crystal  system  functional  remark  solute segregation energy, referenced to a substitutional site in bulk Cu (negative values favour segregation) [eV]
Zr segregated at the Σ3 (112)[1-10] symmetric tilt grain boundary in fcc Cu  substituting for Cu on the boundary plane, one solute atom per 0.63 nm²  r2SCAN  this method missed its lab check  -0.31